Simulation summary

| Crystal | Space group | Case | Functional | Remark | Result |
|---|---|---|---|---|---|
| Mg₃Cd₃S₂Se₄ | P3m1, #156 | neutral selenium interstitial, 36-site supercell | RS-DDH | - | calculated widest gap near the Fermi level 2.442 eV; calculated gap between filled and empty levels 2.442 eV |
| Li₂CdLa₃Pd₃ | Amm2, #38 | - | r2SCAN | doubtful: it includes the strain energy of another functional's geometry | energy of mixing from LiLaPd and CdLaPd in the P-62m structure 2.080 meV/atom |
| Cu₂GeSe₃ (1 0 0) | Cmc2₁, #36 | 5.8 Å thick | PBEsol | - | surface energy 0.29 J/m2 |
| Sb3Se4 | R-3m | Br substituting for Se (3-fold site), 1 in 16 | LDA | doubtful: it includes the strain energy of another functional's geometry | substitution energy -0.23 eV |
| MgRhZn | - | (001) film, about 14 Å thick (on the ordered crystal's own axes), with In for the outermost Mg | rev-vdW-DF2 | - | work function 4.33 eV |
| CaPt5Sb | P-1 | neutral Ca vacancy (18-fold site), 42-atom cell | HSE06 | - | density of states within about 0.4 eV of the Fermi level 0.482 states/eV per atom |
| Ho2CF2 | - | (11-20) film, about 7 Å thick, with Y for the outermost Ho | PBEsol | - | electron affinity 2.41 eV |
| Ga₂SeS | R3m, #160 | selenium-site chlorine, substitution level 1/7 | rev-vdW-DF2 | doubtful | net spin moment of the cell 0.424 μB; largest spin moment on one atom 0.012 μB |
| Cs2HgSnTe4 | I-42m | (100) surface, 4.5 Å film | r2SCAN | - | surface energy 0.19 J/m2 |
| HgZnSe₂ (0 1 0) | Cm, #8 | 8.3 Å thick | HSE06 | - | ionization energy 6.06 eV |
| BaTiF₆ (11-20) | R-3m, #166 | 11.1 Å thick | vdW-DF3-opt2 | doubtful: it includes the strain energy of another functional's geometry | surface energy 0.35 J/m2 |
| TaRuCoGa (1 1 0) | F-43m, #216 | 4.3 Å thick | HSE06 | - | net magnetic moment 0.16 μB/atom |
| BaGeAs (11-20) | P-6m2, #187 | 9.2 Å thick | r2SCAN+SOC | - | density of states within about 0.2 eV of the Fermi level 0.369 states/eV per atom |
| LuScHfO₅ | Cmc2₁, #36 | - | optPBE-vdW | - | calculated widest gap near the Fermi level 4.676 eV; calculated gap between filled and empty levels 4.676 eV |
| Hg₃Zn₂Se₅ | Cm, #8 | mercury-site cadmium (site 2 of 3), substitution level 1/9 | PBEsol | - | calculated gap between filled and empty levels 0.000 eV |
| Ru3PtAl4 | Pmmm | Cd substituting for Al (next to 6 Al and 8 Ru), 1 in 16 | r2SCAN | - | lattice constant a 3.057 Å; lattice constant b 4.221 Å; lattice constant c 8.451 Å; mean distance from the doped site to its 14 nearest neighbours 2.807 Å; change in volume per atom 1.460 % |